| Formula | Symmetry | System | Functional | Remark | Formation energy [eV/atom] | expt. |
|---|---|---|---|---|---|---|
| Au5SiP | P4/mmm, #123 | - | BLYP | doubtful: it includes the strain energy of another functional's geometry | 0.31 | - |
| CaPdZnGa2 | I-4m2, #119 | - | SCAN | doubtful: it includes the strain energy of another functional's geometry | -0.59 | - |
| Ti5InAl4 | P4/mmm, #123 | - | HSE | doubtful: it includes the strain energy of another functional's geometry | -0.41 | - |
| Sr8BaLaZn2 | I4/mmm | - | GGA-PBEsol | - | 0.02 | - |
| YLuH4 | P4/nmm, #129 | 2 + 2 superlattice | r2SCAN+D3(BJ)-ATM | - | -0.81 | - |
| Ge7STe6 | R-3m, #166 | - | r2SCAN+SOC | doubtful: it includes the strain energy of another functional's geometry | 0.00 | - |
| Sn2In2STe4 | P-3m1, #164 | - | SCAN+rVV10 | - | -0.29 | - |
| HfRh2Pt | P4/mmm | - | HSE | - | -1.08 | - |
| Co2Si | Fm-3m, #225 | - | LDA | - | -0.28 | Co2Si (Co2Si type, orthorhombic, Pnma): formation enthalpy = -27.6 kcal/mol, or -0.399 eV/atom |
| MgCrO4 | P21/c, #14 | - | r2SCAN+rVV10 | - | -2.16 | MgCrO4 (phase not stated): formation enthalpy = -2.3 eV/atom |
| AlNiP | P63/mmc, #194 | - | MS-B86bl | - | -0.26 | - |
| NbNiCuAl | F-43m, #216 | - | GGA-PBEsol | - | -0.29 | - |
| Hf3GaN2 | Immm, #71 | - | HSE | - | -1.01 | - |
| Li5Pt | P4/mmm | - | r²SCAN | - | -0.23 | - |
| CoPtSe4 | P2/m, #10 | - | r²SCAN | doubtful: it includes the strain energy of another functional's geometry | -0.37 | - |
| Ag2CuPS4 | I-4, #82 | - | LDA | - | -0.31 | - |
| Ga4BAs5 | R3m, #160 | - | r2SCAN+D4 | - | -0.25 | - |
| In2AlGaB2As6 | P1, #1 | - | GGA-PBEsol | - | -0.06 | - |
| TiRh2Sn | I4/mmm | - | MS1 | - | -0.86 | - |
| Ga3AlN4 | Pmm2 | - | optB88-vdW | doubtful: it includes the strain energy of another functional's geometry | -0.84 | - |
| Pt3Se4S4 | R3, #146 | - | r²SCAN | - | -0.19 | - |
| Sc2NS | R-3m, #166 | - | r²SCAN | - | -2.14 | - |
| W4SiC2P | P-6m2 | - | r²SCAN | - | 0.08 | - |
| Mo2BSn | P63/mmc | - | GGA-PBEsol | - | -0.16 | - |